compound; symmetry; case; functional; remark; workfunction [eV]; lab value
NiPdCo; P3m1; (11-20) surface, slab thickness = 3.9 Å; PBEsol; -; 4.70; -
hcp Fe; P6_3/mmc; (11-20) surface, slab thickness = 7.3 Å; PBEsol; doubtful; 4.55; Fe (α): work function = 4.5 eV (Richardson value, thermionic emission)
rock-salt GeC; Fm-3m; (001) surface, 15.2 Å film; r²SCAN; -; 4.61; -
NiPtGe2; -; (010)-oriented slab, around 11 Å in thickness, indices relative to the ordered structure's axes; PBE; -; 4.64; -
ordered Bi2S1.5Te1.5; -; As substituting for S (As_S) (3-fold site) in a sheet, substituted fraction x = 1/6; HSEsol; doubtful; 6.05; -
In3Te4; R-3m; nanosheet, N = 2 layers; PBE+D3; -; 4.95; -
Co2GeSi; P21; (100) surface, 9.1 Å film; PBEsol; -; 4.61; -
NbZrC2; R-3m; (11-20) surface, slab thickness = 6.4 Å; PBEsol; -; 3.61; -
B2 FeCo; Pm-3m; (110) surface, slab thickness = 11.9 Å; LDA; -; 4.87; -
CoRh; P6_3/mmc; (10-10) surface, slab thickness = 6.8 Å; PBEsol; -; 5.00; -
Pt; -; (111)-oriented slab, approximately 9 Å thick; rSCAN; -; 5.80; -
NbS2; I4_1/amd; (001) surface, slab thickness = 11.9 Å; r²SCAN; -; 5.20; -
L12 Au3Ni; Pm-3m; (111) surface, 4.6 Å film; PBEsol; -; 5.48; -
PtHfS2Te2; Pm; nanosheet, N = 2 layers; PBEsol; doubtful; 5.40; -
FeSi-type OsSi; P213; (001) surface, 12.0 Å film; PBE; -; 4.86; -
Nb6AsP5; Imm2; (010) surface, slab thickness = 5.0 Å; PBEsol; -; 4.52; -
rock-salt YSb; -; (110) surface, slab thickness = 10.8 Å; optB88-vdW; -; 3.90; -
GeIn2Te4; -; nanosheet; LDA; -; 5.35; -
NbW; -; (100)-oriented slab, approximately 10 Å thick; PBE; -; 3.77; -
MoBaS3; P6_3/mmc; (10-10) surface, slab thickness = 5.8 Å; PBEsol; -; 3.63; -
TaHf; R-3m; (11-20) surface, slab thickness = 9.1 Å; r²SCAN; -; 3.30; -
ZrTiSi4; F222; (110) surface, 6.4 Å film; RPBE; -; 3.84; -
V3GeN; Cmcm; (110) surface, slab thickness = 8.6 Å; r²SCAN; -; 3.87; -
NbTiHfN3; Imm2; (010) surface, slab thickness = 8.7 Å; PBEsol; -; 2.70; -
PdTe2; -; (10-10)-oriented slab, approximately 10 Å thick; PBEsol; -; 4.88; -
Al5Co2Rh3; C2/m; (100) surface, slab thickness = 12.0 Å; r²SCAN; -; 4.52; -
NbMo; -; (010) film, about 9 Å thick ({110} on the underlying cubic axes), with Ti for the outermost Mo; PBE; -; 4.46; -
L12 FeNi3; Pm-3m; (111) surface, slab thickness = 8.1 Å; LDA; -; 5.10; -
ordered Sn0.5Ge0.5Te1.5Se0.5; -; nanosheet; PBE; doubtful; 5.26; -
Mo2Ta3; Fmmm; (010) surface, slab thickness = 9.2 Å; BLYP; -; 3.91; -
NbWS4; Pm; sheet, 1 layer; PBE+D3(BJ); -; 5.88; -
CoNiAs2; P-3m1; (11-20) surface, 7.2 Å film; r²SCAN; -; 5.15; -